First-principles data

NbMnCdZnO₆ (#1) (AFM, alternating (100) planes) was studied in DFT (r2SCAN), where its density equals 6.196 g cm⁻³ and its ⟨d_NN⟩ equals 1.948 Å.